1. amorphous HfO2 with 6.7 OH per nm², H2O adsorbed on a full inhibitor layer of butylamine (bound by BuNH2 + OH* → C4H10N* + H2O; 4.2 per nm²), 1.19 nm² cell, gas at 10 Pa: transition-state theory on ωB97M-V//r2SCAN+rVV10 (remark: r2SCAN+rVV10 missed its lab check on layers' densities and losses; one patch of a glass that a learned potential made) log10 θeq of the intact molecule at 250 °C, neglecting reactions -5.6
2. Mo-doped t-Hf0.5Zr0.5O2 (P42/nmc) with 12.5% of cation sites substituted and 6.25% of cation sites vacant for charge compensation, zero pressure, one Zr14Hf12Mo4O64 SQS: DFT-LDA (remark: the same calculation in r2SCAN+rVV10 missed its lab check; the tetragonal cell is distorted, and is tetragonal only on average) orientationally averaged static dielectric constant, clamped cell 32.4, lowest principal clamped static permittivity ε^S 25.9, intermediate principal value of the clamped static dielectric tensor 31.7, maximum principal value of the clamped static dielectric tensor (constant strain) 39.5
3. a-SiO2 slab with 4.1 surface OH per nm², reaction O-[C4H12NSi]* + Hf(OtBu)4 → O-Hf(OtBu)3* + [C4H12NSi]OtBu (Hf(OtBu)4 = tetrakis(tert-butoxo)hafnium) at a full inhibitor layer of bis(dimethylamino)dimethylsilane (bound by SiMe2(NMe2)2 + H* → SiC4H12N* + C2H7N; 2.1 per nm²), lateral cell area 1.45 nm², under 10 Pa of gas: transition-state theory on r2SCAN+rVV10 (remark: not checked against measurements; crowded by its periodic images; one patch of a glass that a learned potential made; the slab has a lower form; with estimated vibrations) lg(A/s⁻¹) for the forward reaction of the adsorbed reactant, T = 250 °C 10.8, log10 k_fwd (k_fwd in s⁻¹, adsorbed reactant) at 250 °C -17.6
4. bixbyite In2O3 (Ia-3), P on O's site, charge +1, atom: In with 4 O at 2.09 to 2.18 Å and 1 P at 2.34 Å, 2.3 Å from the defect: PBEsol ΔSCF on r2SCAN geometries (remark: such values missed their lab check, which had only other elements) In 3d BE shift referenced to the same crystallographic site in the pristine host 0.30 eV, ΔEB(In 3d) relative to the perfect-crystal In site average 0.31 eV
5. GaN (P6_3mc), wurtzite, uniaxial compression along [0001], all other stress components relaxed: HSE06 on r2SCAN geometries (remark: not checked against measurements) estimated ideal compressive strength σc (stress at the r2SCAN peak strain) 32.8 GPa
6. a-In-Zn-O (cation ratio In:Zn = 1:3), O atom (of a hydroxyl; neighbours Zn at 1.99 Å (which has 4 O), Zn at 2.01 Å (4 O), Zn at 2.02 Å (4 O); H at 0.995 Å; 1.0 Å from the defect) at interstitial H (charge +1; as a hydroxyl; nearest metals Zn at 2.5 Å, Zn at 2.5 Å, Zn at 2.5 Å, Zn at 2.6 Å and Zn at 2.7 Å): LAK ΔSCF on r2SCAN geometries (remark: a learned potential made the glass; without the cell's charged background, about 0.2 eV higher per unit of positive charge) XPS chemical shift ΔEb of the O 1s level relative to its mean in the defect-free film 1.81 eV
7. Ru(0001), with a full layer of H in fcc hollows, surface Ru atom (bonded to 2 H and 9 Ru; level with the adsorbate-free surface's top heavy atom; one of 3 alike) beside reacted CH3 (turned into CH4 (with H from the slab, with no bond to the surface)), coverage 0.99 per nm²: RPBE ΔSCF on r2SCAN+rVV10 geometries (remark: other products may be lower) Ru 3d5/2 core-electron binding energy (CEBE) from EF on a scale anchored to one measured line 279.75 eV, Ru 3d5/2 core-level shift with respect to the substrate line -0.25 eV
8. amorphous mixed oxide of indium, gallium and zinc in the atomic proportions 1:3:2, O atom (bonded to 1 Ga and 2 Zn at 1.83 to 1.96 Å), quenched sample no. 2, free of defects: r²SCAN (remark: such values missed their lab check; a learned potential made the glass) electric quadrupole coupling constant C_Q of the O-17 nucleus 5.06 MHz, EFG asymmetry parameter η 0.86
9. pristine TiN(100), reaction [C6H3N3]H* + RuO4 → [C6H3N3]ORuO2(OH)* at a full inhibitor layer of benzotriazole (bound by benzotriazole → C6H4N3* + ½ H2; 5.0 per nm²), lateral cell area: 1.78 nm²: optB88-vdW//r2SCAN+rVV10 (remark: not checked against measurements; from a constrained structure, not a true saddle; the true top may be higher) ETS − E(separated reactants) -0.12 eV
10. K2Hg7 (P-3m1), r2SCAN structure: r2SCAN + Boltzmann transport with a constant mean free path (remark: this method missed its lab check; the bands' parts of the mean Hall coefficient nearly cancel, so unequal scattering could change even its sign) apparent carrier density 1/(e·abs(⟨RH⟩)) at 295 K 10.0 ×10²² cm⁻³, ratio of Hall mobility to mean free path (in nm) at 295 K 0.256 cm²/Vs
11. loss of one Cl atom from adsorbed MoCl4 to the Mo(321) surface, leaving MoCl3* and Cl*: harmonic transition-state theory on RPBE//rev-vdW-DF2 (remark: it probably has a faster way to split; a reactant or product has no intact minimum; further bonds break past the saddle) log10 kf(200 °C) in s⁻¹ 11.1, log10 kf(300 °C) in s⁻¹ 11.3, log10 kf(400 °C) in s⁻¹ 11.5, log10 γ at 300 °C, γ = reaction probability per gas-surface collision 0.0
12. low-density a-InGaZnO4 (ρ = 4.75 g/cm³), O atom (bonded to 3 In and 1 Ga; 2.89 Å from the defect) at interstitial H (charge +1; as a hydroxyl; nearest metals Zn at 2.5 Å, In at 2.6 Å, Ga at 2.6 Å, Zn at 2.6 Å and Zn at 2.8 Å): r²SCAN (remark: not checked against measurements; a learned potential made the glass; includes a lasting rearrangement of the glass; without the cell's charged background, about 0.2 eV higher per unit of positive charge; with the core hole its sign may differ) O 1s XPS binding energy shift (initial-state approximation) referenced to the mean of all O sites in the defect-free film 0.41 eV, O 1s binding energy shift without final-state effects, relative to the same atom in the absence of the defect -0.17 eV
13. encounter complex for gas-phase conversion of Al(CH3)2Cl and BH3 into AlH(CH3)2 and BH2Cl by ligand exchange, singlet spin state: ωB97X-D3(BJ) separation of the boron and chlorine atoms between which the reaction forms a bond 3.71 Å, MBO of the B–Cl bond that forms in the reaction 0.00
14. α-Al2O3 (R-3c), Si on Al's site next to a vacancy of Al, charge 0, spin 1, about C1 symmetry, nucleus: Al with 6 O at 1.84 to 1.99 Å, 1.87 Å from the atom with the most spin, mean of 2 alike: PBEsol on HSE06 geometries (remark: the isotropic part lacks core polarization) ²⁷Al Fermi contact coupling A_iso -8.11 MHz, axial hyperfine coupling constant b of ²⁷Al with A∥ = a + 2b 0.46 MHz
15. trigonal Te (P3_121), Ru(i): r2SCAN+rVV10 with HSE06 band edges (remark: a lower state may be missing; a charge may not be stable; this method missed its lab check) most positive stable charge state 2 e
16. Be–Ni pair (neutral atoms, isolated), different orbitals for different spins, lowest state found: scalar-relativistic CCSD(T) (remark: unlike r2SCAN's) difference between the numbers of majority- and minority-spin electrons at 0.2 Å 0.00, difference between the numbers of majority- and minority-spin electrons at 0.25 Å 0.00, difference between the numbers of majority- and minority-spin electrons at 0.3 Å 0.00, difference between the numbers of majority- and minority-spin electrons at 0.35 Å 0.00, difference between the numbers of majority- and minority-spin electrons at 0.4 Å 0.00, difference between the numbers of majority- and minority-spin electrons at 0.45 Å 0.00